Compound; Space group; Functional; Result; experiment
C3Cr4Sc2Zn3; C2/c; r²SCAN; "maximum sphere-projected spin moment 1.43 μB; E(best non-AM order) − E(best AM order) -10 meV per magnetic atom"; -
Au2NiZn; P4mm; r²SCAN; D(EF) with spin-orbit interaction 0.43 per eV per atom; -
LiOTf; P21/c; r2SCAN+rVV10; heat of formation -1.77 eV per atom; -
IrMn3; Pmmn; r²SCAN; "avg. Bader charge (Mn) 0.56 e; avg. Bader charge (Ir) -1.67 e"; -
CaN2Th; I41/amd; r²SCAN; "hull distance 0.0 meV per atom; energy of cohesion 6.04 eV per atom; theoretical density 7.44 g/cm3; spin-orbit-corrected formation energy per atom -1.644 eV per atom"; -
F7OV2; Cm; r2SCAN+U+rVV10; "Bader volume averaged over V sites 7.2 Å^3; Bader volume averaged over O sites 16.6 Å^3; Bader volume averaged over F sites 15.4 Å^3"; -
Ga2NiPdSr; I-4m2; r²SCAN; density of states at the Fermi level 0.60 per eV per atom; -
V4O3F9; P1; r2SCAN+U; calculated smallest direct band-gap energy Eg,dir 1.00 eV; -
F6Ga2Zr; C2/m; r2SCAN+rVV10; "pressure coefficient of the band gap dE_g/dP 413 meV/GPa; calculated dE_g/d ln V -2.72 eV; bulk modulus −V(∂P/∂V) 6.6 GPa"; -
Na2O6Rh3; C2/m; r²SCAN; density of states at the Fermi level 0.32 per eV per atom; -
KCe2Cl4F3; Cmmm; r2SCAN+U; "hull distance 60 meV per atom; theoretical density 3.27 g/cm3"; -
SrVAsO6; P-31c; r2SCAN+SOC; "valence-band spin-splitting energy 0.00 meV; spin-splitting parameter α of the valence band 0.00 eV Å; magnitude of the conduction-band spin splitting 0.00 meV; CB spin-splitting coefficient α 0.00 eV Å"; -
As2Pd2Sr; I4/mmm; r²SCAN; "ε″ (interband, 3 eV) 9.8; ε″ (interband, 5 eV) 5.5"; -
LaRh2Sn2; I4/mmm; r²SCAN; "principal component of the electric field gradient at the lanthanum site -5.25 ×10²¹ V/m²; La-site field-gradient asymmetry parameter 0.00; magnitude of e²qQ/h at the La site 26.1 MHz; highest ν_NQR(La) 5.60 MHz; principal component of the electric field gradient at the rhodium site -3.49 ×10²¹ V/m²; Rh-site field-gradient asymmetry parameter 0.00"; -
La2RhRu3Si4; P-4m2; r²SCAN; "Rh 4d orbital occupancy per atom 8.3; occupied Rh 4d band center relative to the Fermi level -3.29 eV; Si 3p orbital occupancy per atom 2.7; occupied Si 3p band center relative to the Fermi level -3.48 eV"; -
ordered In0.5Al0.5N; Pmc21; r²SCAN; ΔE(VB1–VB2) 0.15 eV; -
Ca2Sb2S5; P21/c; r2SCAN+rVV10; "shear elastic modulus 21.5 GPa; elastic modulus 54.4 GPa; Poisson's ratio ν 0.26; theoretical density 3.56 g/cm3; bulk modulus −V(∂P/∂V) 38.0 GPa; universal elastic anisotropy index 0.79"; density = 3.52 g/cm³ (X-ray density, X-ray diffraction)
Cl4CuSc; C2/c; r2SCAN+rVV10; heat of formation -1.83 eV per atom; -
GaGe6La2; C2/m; r²SCAN; density of states at the Fermi level 0.27 per eV per atom; -
Fr2I6NaTl; Fm-3m; r2SCAN+rVV10; heat of formation -1.11 eV per atom; -
Hf4Fe7Si6; Im-3m; r2SCAN+SOC; orbital moment per Hf atom (M ∥ a) -0.004 μB; -
BiF6Sc; R-3; r²SCAN; "avg. Bader charge (Bi) 2.33 e; avg. Bader charge (Sc) 2.27 e; avg. Bader charge (F) -0.77 e"; -
Al4Ba2PdPt3; P-4m2; r²SCAN; D(EF) with spin-orbit interaction 0.54 per eV per atom; -
GdGeKS4; P21; r2SCAN+rVV10 shifted to the HSE06 gap; "n(589 nm) nearly ⊥ ab 2.24; refractive index at 589 nm for light polarized along b 2.31; refractive index at 589 nm in a direction 4° from the a axis 2.37"; -
β-trilithium tantalate; C2/c; r2SCAN shifted to the HSE06 gap; "photon energy hν at the 1 per micron onset of direct absorption 6.42 eV; calculated optical absorption onset relative to Eg 0.17 eV; photon energy hν at the 10 per micron onset of direct absorption 6.56 eV; optical absorption coefficient for vertical transitions at a wavelength of 589 nm 0.00 per μm; ideal solar cell efficiency for a 0.5 μm thick absorber with direct absorption only 0.0 %"; -
Am2BeO7Si2; P-421m; r²SCAN; "magnitude of the spin contribution to the americium magnetic moment in the presence of SOC 6.02 μB; net spin moment μS from a spin-orbit calculation 13.73 μB per formula unit"; -
CsPuTe2; R-3m; HSE; calculated smallest direct band-gap energy Eg,dir 1.95 eV; -
Pa2RbS5; Immm; r2SCAN+rVV10; D(EF) with spin-orbit interaction 0.68 per eV per atom; -
LaNaNb2O7; I-4m2; r²SCAN; "La 5d orbital occupancy per atom 1.1; lanthanum 5d band centre (filled states only, valence band top at zero) -2.75 eV; La 4f orbital occupancy per atom 0.2; lanthanum 4f band centre (filled states only, valence band top at zero) -1.65 eV; Nb 4d orbital occupancy per atom 2.5; niobium 4d band centre (filled states only, valence band top at zero) -3.85 eV"; -
Ga2Mg2Sr; I4/mmm; r²SCAN; "ratio of absorption cross-section to particle volume for a small sphere suspended in water at wavelengths of 400 to 700 nm 21 μm²/μm³; ratio of absorption cross-section to particle volume for a small sphere suspended in water at wavelengths of 700 to 1350 nm 6.2 μm²/μm³"; -
As4Ni6Y; P-6m2; r²SCAN; "reflectivity for light of wavelength 450 nm 42 %; reflectivity for light of wavelength 550 nm 44 %; reflectivity for light of wavelength 633 nm 46 %; reflectivity for light of wavelength 650 nm 46 %"; -
C10H18N2O6Zn2; P21/c; r2SCAN+rVV10; "hull distance 108 meV per atom; energy of cohesion 4.44 eV per atom; theoretical density 2.17 g/cm3"; -